First-principles data

r2SCAN+rVV10 gives Sb₄Se₃ (R-3m) a vibrational Helmholtz energy A_vib at 50 K of 18 meV atom⁻¹, a vibrational Helmholtz energy A_vib at 100 K of 10 meV atom⁻¹, a vibrational Helmholtz energy A_vib at 200 K of -20 meV atom⁻¹, a vibrational Helmholtz energy A_vib at 298 K of -61 meV atom⁻¹, a vibrational Helmholtz energy A_vib at 600 K of -233 meV atom⁻¹ and a vibrational Helmholtz energy A_vib at 1000 K of -522 meV atom⁻¹. r2SCAN and r2SCAN+rVV10 predicts that GeSbTe (Pnna) has a high-frequency relative permittivity of 12.8, a lattice contribution to the permittivity ε_latt of 2.60, a refractive index of 3.58, a birefringence of 0.221, a reflectance in the transparent region below the gap of 0.318 and an electronic polarizability of 18.5 Å³ per formula unit. DFT-r2SCAN gives Zr₃Zn₃N (Fd-3m) a phonon cut-off frequency ν_max of 536 1/cm, a phonon band centre of 204 1/cm, an equivalent Debye temperature for the first phonon frequency moment of 391 K, a widest gap in the phonon density of states of 188 1/cm, a zero-point vibrational energy of 37.9 meV atom⁻¹ and a specific heat cv at 298 K of 0.327 J/(g K). r2SCAN + spin-orbit coupling predicts that n-type conduction in BiInTe₂ (R3m) (remark: The undoped crystal's own electrons and holes change the coefficient by 10 μV/K or more up to 10²⁰ per cm³ at 300 K, up to 10²⁰ at 600 K and up to 10²⁰ at 900 K, and the second set's often at heavier doping and lower temperature too. Those values, of which some even have their sign reversed, hang on the overlap, and on giving electrons and holes the same relaxation time. r2SCAN can close a real gap. HSE06 gives these bands no gap) has a peak thermoelectric power factor per relaxation time at 600 K for a thermopower magnitude of 100 μV/K or more of 46 ×10¹⁰ W/(m K² s).